| crystal | symmetry | theory | remark | result | measured |
|---|---|---|---|---|---|
| tetragonal SrCs₂H₄ | I4/mmm, No. 139 | DFT-HSE06 | - | computed least direct gap 3.84 eV; computed band gap with spin-orbit coupling 3.83 eV | - |
| trigonal IrPtSrO₆ | P312, No. 149 | DFT-HSE06 | - | computed least direct gap 1.63 eV | - |
| rhombohedral As₂TeSe₂ | R3m, No. 160 | DFT-HSE06 | - | computed least direct gap 0.93 eV; computed band gap with spin-orbit coupling 0.70 eV; computed least direct gap with spin-orbit coupling 0.76 eV | As2TeSe2 (amorphous): optical gap = 1.0 eV (298 K, photon energy where absorption coefficient is about 8 cm-1, optical transmission) |
| monoclinic FeMgBiO₅ | P2₁/c, No. 14 | DFT-HSE06 | - | computed least direct gap 2.12 eV; computed band gap with spin-orbit coupling 2.10 eV | - |
| Na2Ir(OH)6 | P-1 | DFT-HSE06 | - | computed least direct gap 2.03 eV | - |
| triclinic Cu₃OF₅ | P-1, No. 2 | DFT-r2SCAN | - | computed least direct gap 0.11 eV | - |
| monoclinic Mn₄SiO₇TeBr₂ | P2₁/m, No. 11 | DFT-HSE06 | - | computed least direct gap 3.80 eV; computed band gap with spin-orbit coupling 3.73 eV | - |
| FrP3O8 | P-3 | DFT-HSE06 | - | computed least direct gap 7.02 eV; computed band gap with spin-orbit coupling 6.85 eV; computed least direct gap with spin-orbit coupling 7.01 eV | - |
| monoclinic UPm₂Rb₂S₆ | C2/m, No. 12 | DFT-HSE06 | 4f levels left out | computed least direct gap 2.77 eV | - |
| monoclinic UIBr₃ | C2/m, No. 12 | DFT-HSE06 | - | computed least direct gap 2.55 eV | - |
| cubic RuHfSr₂O₆ | Fm-3m, No. 225 | DFT-HSE06 | - | computed least direct gap 1.74 eV | - |
| AmS2Cl2 | C2/m | DFT-HSE06 | - | computed least direct gap 0.74 eV | - |